ScZn11Al (110) surface (Imm2, #44); DFT-r2SCAN; surface formation energy 1.0 J m⁻²
AgSn2Se3 (20-1) surface (C2/m, #12); r²SCAN+rVV10; surface formation energy 0.5 J m⁻²
CaAl2O4 (calcium monoaluminate) (P2_1/m, #11), (010)-oriented surface; r²SCAN+rVV10; surface formation energy 1.3 J m⁻²
ordered W0.5Mo0.5O3 (011) surface (Amm2, #38); DFT-r2SCAN; surface formation energy 0.4 J m⁻²
YZnAsO (001) surface (P4/nmm, #129); DFT-r2SCAN; surface formation energy 0.8 J m⁻²
alpha-Ta5Si3 (I4/mcm), (310) surface; DFT-r2SCAN; surface formation energy 2.7 J m⁻²
ScSnO (P4/nmm), (101) surface; DFT-PBEsol; surface formation energy 0.8 J m⁻²
ScZr4N4 (I4/m), (001) surface; DFT-r2SCAN; surface formation energy 1.5 J m⁻²
ErB2C2 (101) surface (P4/mbm, #127); DFT-r2SCAN; surface formation energy 2.0 J m⁻²
Ba24NiSn7O40 (100) surface (I-4, #82); DFT-r2SCAN; surface formation energy 0.7 J m⁻²
Li3W2N5 (211) surface (I4_1, #80); DFT-r2SCAN (remark: perhaps lowered by a distortion); surface formation energy 1.1 J m⁻²
Sc3SbS (101) surface (C2/c, #15); DFT-r2SCAN; surface formation energy 0.8 J m⁻²
TiV8W3 (P3m1), (11-21) surface; DFT-r2SCAN; surface formation energy 3.1 J m⁻²
half-Heusler YPdSb (210) surface (F-43m, #216); DFT-r2SCAN; surface formation energy 1.3 J m⁻²
Sc6SeS5 (C2/m), (10-1) surface; DFT-r2SCAN; surface formation energy 0.6 J m⁻²
Cu2SeCl (101) surface (I-42d, #122); r²SCAN+rVV10; surface formation energy 0.4 J m⁻²
Co7Ge (021) surface (Pmm2, #25); DFT-r2SCAN; surface formation energy 2.0 J m⁻²
Ca2GeN2 (001) surface (P4_2/mbc, #135); DFT-r2SCAN; surface formation energy 0.7 J m⁻²
orthorhombic dichromium boride (133) surface; DFT-r2SCAN; surface formation energy 3.2 J m⁻²
orthorhombic BiSbSe3 (Pnma), (301) surface; r²SCAN+D4; surface formation energy 0.3 J m⁻²
Sr2GaTaO6 (strontium gallium tantalate) (I4/m, #87), (121)-oriented surface; DFT-r2SCAN (remark: may be polar); surface formation energy 1.9 J m⁻²
Mg2CdTe3 (13-3) surface (Cc, #9); r²SCAN+rVV10; surface formation energy 0.4 J m⁻²
BiMg2VO6 (130) surface (Cmcm, #63); DFT-r2SCAN (remark: may be polar); surface formation energy 1.5 J m⁻²
BiTaO4 (bismuth orthotantalate) (Pnna, #52), (101)-oriented surface; DFT-r2SCAN; surface formation energy 0.8 J m⁻²
Nb4CrSi3 (I4/mcm), (100) surface; DFT-r2SCAN; surface formation energy 2.6 J m⁻²
Rb3NbTe2Se2 (010) surface (Fmm2, #42); r²SCAN+rVV10; surface formation energy 0.3 J m⁻²
Ca7Au(O2)8 (100) surface (P1, #1); DFT-PBEsol; surface formation energy 0.5 J m⁻²
BeGa2S4 (I-42m), (101) surface; DFT-PBEsol; surface formation energy 0.7 J m⁻²
YMgCu4 (F-43m), (311) surface; DFT-r2SCAN; surface formation energy 1.4 J m⁻²
ScZr2Ni (130) surface (Cmcm, #63), no spin; DFT-r2SCAN; surface formation energy 1.6 J m⁻²
Fe8Ni (010) surface (C2/m, #12); DFT-r2SCAN; surface formation energy 2.5 J m⁻²
La8BiSc7O24 (201) surface (P-1, #2); DFT-r2SCAN; surface formation energy 1.0 J m⁻²